DFT results

| compound | case | functional | remark | partial charge of the reacting Ru atom at the transition state from Bader analysis [e] | partial charge of the reacting C atom at the transition state from Bader analysis [e] | partial charge of the reacting H atom at the transition state from Bader analysis [e] |
|---|---|---|---|---|---|---|
| bare Ru(0001) slab | reaction Ru(EtCp)2 → C14H17Ru* + H* (by C-H scission; Ru(EtCp)2 = bis(ethylcyclopentadienyl)ruthenium) at a full inhibitor layer of phenol (bound by phenol → C6H5O* + ½ H2; 2.5 per nm²), less one molecule per cell,, surface cell area 1.57 nm² | r2SCAN+rVV10 | an unconfirmed saddle | 0.06 | -0.32 | -0.01 |